Simulation summary

clean GaN(10-10), neutral Ca atom on Ga's site, 1.32 nm² cell | RPBE//r2SCAN+rVV10 (remark: r2SCAN+rVV10 missed its lab check; includes a rearrangement of the surface) | segregation energy, 6th atomic layer → first (top) atomic layer (negative = favourable) -2.54 eV
(110) face of silicon capped with chlorine atoms, neutral Ge atom on Si's site, 1.25 nm² cell | RPBE//r2SCAN+rVV10 (remark: r2SCAN+rVV10 missed its lab check; includes the strain of a crowded layer) | segregation energy, 6th atomic layer → first (top) atomic layer (negative = favourable) 0.34 eV | segregation energy, 6th atomic layer → 2nd atomic layer (negative = favourable) 0.02 eV | E_seg(6→3), negative = favourable 0.01 eV | energy of the atom in the fourth layer relative to the sixth layer 0.00 eV
bare GaN(10-10), neutral O atom on N's site, 1.32 nm² cell | rev-vdW-DF2//r2SCAN+rVV10 (remark: r2SCAN+rVV10 missed its lab check; the reference has a trapped carrier, so it depends on that one's depth) | segregation energy, 6th atomic layer → first (top) atomic layer (negative = favourable) -1.64 eV | segregation energy, 6th atomic layer → 2nd atomic layer (negative = favourable) -0.44 eV | energy of the atom in the fourth layer relative to the sixth layer -0.16 eV